DFT results

An ordered monolayer of the alkyne C6H10 (R-C≡CH → RCC* + ½ H2, R = butyl) on bare Cu(111) was studied in r2SCAN+rVV10 on rev-vdW-DF2 geometries (remark: this kind of calculation missed its lab check), where its packing density with the lowest energy per molecule among 3.64, 4.55 and 5.21 equals 3.64 molecules/nm².

Within optB88-vdW on rev-vdW-DF2 geometries, an ordered monolayer of the sulfonic acid C8H18O3S (R-SO3H → RSO3* + ½ H2, R = octyl) on pristine (0001) facet of Co (remark: this kind of calculation missed its lab check) is found to have a packing density with the lowest energy per molecule among 3.17, 3.81 and 4.76 of 4.76 molecules/nm².

An ordered monolayer of the thiol C2H6S (R-SH → RS* + ½ H2, R = ethyl) on pristine (111) facet of Ag was studied in BEEF-vdW on rev-vdW-DF2 geometries (remark: this kind of calculation missed its lab check; without the metal adatoms that real thiolates bind), where its packing density with the lowest energy per molecule among 3.97, 4.63 and 5.56 equals 4.63 molecules/nm².

An ordered monolayer of the alcohol C12H26O (R-OH → RO* + H*, R = dodecyl, H* on a surface anion) on bare (1̄11)-oriented monoclinic ZrO₂ surface was studied in optB88-vdW on rev-vdW-DF2 geometries (remark: this kind of calculation missed its lab check; at one density or more, protons moved, so the layer isn't quite the equation's product), where its packing density with the lower energy per molecule (2.25 vs. 4.51) equals 2.25 molecules/nm².

Within r2SCAN+rVV10 on rev-vdW-DF2 geometries, an ordered monolayer of the thiol C6H6S (R-SH → RS* + H*, R = phenyl, H* on a surface anion) on clean Cu₂O(111) (remark: this kind of calculation missed its lab check; a non-stoichiometric surface may be more stable; at one density or more, the molecules pull a cation off the surface, and may etch it; at one density or more, includes a rearrangement of the surface) is found to have a packing density with the lower energy per molecule (3.23 vs. 4.84) of 3.23 molecules/nm².

Within optB88-vdW on rev-vdW-DF2 geometries, an ordered monolayer of the thiol C10H5F17S (R-SH → RS* + H*, R = 1H,1H,2H,2H-perfluorodecyl, H* on a surface anion) on adsorbate-free α-Al₂O₃(0001) (remark: this kind of calculation missed its lab check; at one density or more, a surface atom has sunk, which raises the work function, and another form may be as low) is found to have a packing density with the lowest energy per molecule among 2.04, 2.56 and 3.41 of 2.04 molecules/nm².

An ordered monolayer of the thiol C11H24S (R-SH → RS* + ½ H2, R = undecyl) on bare Mo(110) was studied in BEEF-vdW on rev-vdW-DF2 geometries (remark: this kind of calculation missed its lab check), where its packing density with the lowest energy per molecule among 3.58, 4.09 and 4.77 equals 3.58 molecules/nm².

Within r2SCAN+rVV10 on rev-vdW-DF2 geometries, an ordered monolayer of the thiol C11H24OS (R-SH → RS* + H*, R = 11-hydroxyundecyl, H* on a surface anion) on bare (1̄11)-oriented monoclinic HfO₂ surface (remark: this kind of calculation missed its lab check; at one density or more, protons moved, so the layer isn't quite the equation's product) is found to have a packing density with the lower energy per molecule (2.29 vs. 4.58) of 2.29 molecules/nm².

An ordered monolayer of the thiol C6H5F9S (R-SH → RS* + H*, R = 1H,1H,2H,2H-perfluorohexyl, H* on a surface anion) on bare monoclinic WO3(001) was studied in BEEF-vdW on rev-vdW-DF2 geometries (remark: this kind of calculation missed its lab check; at one density or more, protons moved, so the layer isn't quite the equation's product), where its packing density with the lower energy per molecule (1.84 vs. 3.69) equals 3.69 molecules/nm².

An ordered monolayer of the phosphonic acid C2H7O3P (R-PO(OH)2 → RPO3H* + ½ H2, R = ethyl) on clean TiN(100) was studied in rev-vdW-DF2 (remark: this kind of calculation missed its lab check), where its packing density with the lowest energy per molecule among 3.2, 3.74 and 4.48 equals 3.20 molecules/nm².

An ordered monolayer of the thiol C11H24OS (R-SH → RS* + H*, R = 11-hydroxyundecyl, H* on a surface anion) on TiO₂ (anatase, (101) surface, no adsorbates) was studied in rev-vdW-DF2 (remark: this kind of calculation missed its lab check; at one density or more, protons moved, so the layer isn't quite the equation's product), where its packing density with the lowest energy per molecule among 2.58, 3.45 and 5.17 equals 2.58 molecules/nm².

Within r2SCAN+rVV10 on rev-vdW-DF2 geometries, an ordered monolayer of the phosphonic acid C2H7O3P (R-PO(OH)2 → RPO3H* + ½ H2, R = ethyl) on bare W(110) (remark: this kind of calculation missed its lab check) is found to have a packing density with the lowest energy per molecule among 3.54, 4.04 and 4.72 of 4.72 molecules/nm².